Task: estimate the HISS result for a neutral vacant W site in WTiSiGe3 (space group C2) (supercell of 36 atoms).
Answer: N(E) within ~0.4 eV of E_F 0.274 states/eV per atom

Q: What does OFR2 give for Nb2CuAl3 (space group P6_3/mmc)?
A: The N(E) within ~0.4 eV of E_F is 0.350 states/eV per atom.